Computed values

4H-germanium(0001) surface (P6$_3$/mmc, No. 194) (H-terminated 13.1 Å slab) was studied in PET-MAD-S 1.6 (machine-learned potential), where its excess energy per unit surface area vs. the bulk and free H$_2$ molecules equals 0.343 J m-2. The (110) surface of 3C-SiC (F-43m) (9.2 Å film, hydrogen-capped) was studied in PET-MAD-S 1.6+D3(BJ) (machine-learned potential), where its excess energy per unit surface area vs. the bulk and free H$_2$ molecules equals 0.281 J m-2. The (111) surface of diamond cubic Si (Fd-3m) (6.3 Å film, hydrogen-capped) was studied in DFT-PBEsol, where its excess energy per unit surface area vs. the bulk and free H$_2$ molecules equals 0.149 J m-2. Within DFT (LDA), the (101) surface of bct C (I4/mmm) (8.6 Å film, hydrogen-capped) is found to have an excess energy per unit surface area vs. the bulk and free H$_2$ molecules of -0.732 J m-2. zinc-blende GeSi(110) surface (F$\bar{4}$3m, No. 216) (H-terminated 5.9 Å slab) was studied in DFT-PBEsol, where its excess energy per unit surface area vs. the bulk and free H$_2$ molecules equals 0.255 J m-2.